[LDA] CaAlSiN3 [P21]: hole effective mass mh* harmonically averaged over directions = 1.618 mₑ
[r2SCAN] Ag17Cu3 [P1], Cd substituting for Ag (site 13 of 17), 1 in 34: substitutional energy = -0.17 eV
[HSE06] Ti2TaCo7Pt2 [P2/m], Rh substituting for Co (next to 8 Co, 2 Ta and 2 Ti), 1 in 14: electronic density of states near the Fermi level (within about 0.4 eV) = 0.354 states/eV per atom
[MACE-MPA-0 (machine-learned potential)] In2GaAlP4 [Pc], neutral Vac_P (next to 1 Ga and 3 In), vs. pure elements, 32 atoms/cell: energy of formation = 1.62 eV